Calculated properties

We ran r²SCAN ΔSCF on the B(Si)–F(O) center in hafnium orthosilicate (HfSiO4) (space group I4_1/amd) (charge 0, atom: F with 2 Hf at 2.08 to 2.21 Å, 1 B at 2.25 Å and 2 O at 2.39 to 2.45 Å, part of the defect) (remark: such values missed their lab check, which had only other elements) and found that its F 1s XPS chemical shift vs. F on the O site (q = +1) is -3.04 eV, its initial-state term of ΔE_B(F 1s) (reference: F on the O site, defect charge +1) is -2.65 eV and its F 1s XPS shift due to final-state effects (referenced to fluorine substituting for oxygen in the +1 charge state) is -0.39 eV.
When an F atom (in F5W; bonded to W; F-W 1.86 Å) of reacted WF6 (split into F5W (on Ge and Si) and F (on Si)) on buckled-dimer Si0.5Ge0.5(100)p(2×2) surface without adsorbates (coverage 0.82 per nm²) is calculated with PBEsol ΔSCF on r²SCAN+rVV10 geometries (remark: not checked against measurements; one random arrangement of the alloy; other products may be lower; less sure, as electrons probably drifted into a level that the hole pulls down), the F 1s BE shift (reference: F attached to W in WF6 vapor) is -3.81 eV.
When an F atom (bonded to Ga of the surface) of the adsorbed product of the step WF6 → WF5* + F* on bare GaN(10-10) (coverage 1.01 per nm²) is calculated with HSE06 ΔSCF on r²SCAN+rVV10 geometries (remark: not checked against measurements; the product may have lower forms), the F 1s BE shift (reference: F attached to W in WF6 vapor) is -4.76 eV.
When an F atom (bonded to Cl; F-Cl 1.71 Å; one of 2 alike) of gaseous chlorine trifluoride (ClF3) (isolated molecule) is calculated with CCSD(T) with a fixed core hole on r²SCAN+rVV10 geometries, the F 1s BE shift (reference: F attached to H in HF vapor) is -2.19 eV.
We ran HSE06 ΔSCF on r²SCAN+rVV10 geometries on an F atom (bonded to Zn of the surface) of intact adsorbed ClF3 on (0001) face of wurtzite-structure ZnO after hydroxylation, carrying 5.6 OH bridges per nm² (coverage 0.92 per nm²) (remark: not checked against measurements; the slab has an unscreened polarization field; partly dissociated, with a bond stretched by over 18%; at best metastable, as a reacted form is lower; a bond of the surface opens) and found that its F 1s core-electron binding energy shift (ΔCEBE) from F attached to Cl by a bond of 1.71 Å in gaseous ClF3 is -5.44 eV.
When an F atom (bonded to W; one of 4 alike) of intact adsorbed WF6 on bare amorphous Al2O3 (coverage 0.90 per nm²) is calculated with PBEsol ΔSCF on r²SCAN+rVV10 geometries (remark: not checked against measurements; one small patch, and a learned potential made the glass; partly dissociated, with a bond stretched by over 18%; at best metastable, as a reacted form is lower; less sure, as electrons probably drifted into a level that the hole pulls down), the F 1s BE shift (reference: F attached to W in WF6 vapor) is -1.70 eV.
When an F atom (bonded to 3 In of the surface) of reacted MoF6 (split into F5MoO (with O from the slab, on In) and F (on In)) on hydroxylated (111) surface of bixbyite-type In2O3 with a bridging OH coverage of 3.4 nm⁻² (coverage 0.56 per nm²) is calculated with r²SCAN ΔSCF on r²SCAN+rVV10 geometries (remark: not checked against measurements; other products may be lower), the F 1s BE shift (reference: F attached to Mo in MoF6 vapor) is -3.93 eV, the initial-state term of ΔE_B(F 1s) relative to F attached to Mo in MoF6 gas is -2.64 eV and the final-state effect on the F 1s core-electron binding energy shift from F bonded to Mo in gaseous MoF6 is -1.29 eV.
We ran PBEsol ΔSCF on r²SCAN+rVV10 geometries on an F atom (bonded to C, and to Ti of the surface) of intact adsorbed hexafluoroacetylacetone (enol) on bare C54-TiSi2(001) (coverage 0.64 per nm²) (remark: not checked against measurements; the thin slab distorts; the surface is metastable, as it has a lower form) and found that its core-level F 1s binding-energy shift (relative to F bonded to C in gaseous Hhfac, a mean over 3 such atoms, after adding the adsorbate-free surface's work function) is -2.42 eV.
We ran PBEsol ΔSCF on r²SCAN+rVV10 geometries on an F atom (bonded to Si; accepting an H bond from N) of intact adsorbed SiF4 on aminated (001)-oriented monoclinic HfO2 with surface densities of 3.8 nm⁻² for bridging NH2 and 3.8 nm⁻² for bridging OH (coverage 0.95 per nm²) (remark: not checked against measurements; the surface is metastable, as it has a lower form) and found that its F 1s BE shift (reference: F attached to Si in SiF4 vapor) is -3.75 eV.
We ran PBEsol ΔSCF on r²SCAN+rVV10 geometries on an F atom (bonded to Si of the surface; F-surface Si 1.64 Å) of reacted XeF2 (split into Xe (with no bond to the surface) and 2 × F (on Si)) on Cl–Si(111) (one Si–Cl bond per top-layer atom) (coverage 0.87 per nm²) (remark: not checked against measurements; other products may be lower) and found that its F 1s BE shift (reference: F attached to Xe in XeF2 vapor) is -0.04 eV.
When an F atom (bonded to Ge of the surface) of reacted XeF2 (split into Xe (with no bond to the surface) and 2 × F (on Ge)) on Ge(100)-(2×1) slab with one OH at the same end of every dimer in a row and one H at the opposite end (coverage 0.78 per nm²) is calculated with r²SCAN ΔSCF on r²SCAN+rVV10 geometries (remark: not checked against measurements; other products may be lower), the F 1s BE shift (reference: F attached to Xe in XeF2 vapor) is -2.03 eV, the initial-state term of ΔE_B(F 1s) relative to F attached to Xe in XeF2 gas is -0.12 eV and the final-state effect on the F 1s core-electron binding energy shift from F bonded to Xe in gaseous XeF2 is -1.91 eV.
We ran PBEsol ΔSCF on r²SCAN+rVV10 geometries on an F atom (bonded to Ti of the surface) of reacted CF (split into C (on N and Ti) and F (on Ti)) on clean (100)-oriented TiN surface (coverage 0.86 per nm²) (remark: not checked against measurements; other products may be lower) and found that its BE(F 1s) + Φ(adsorbate-free surface) − BE(F 1s, F bonded to H in HF gas) is -7.49 eV.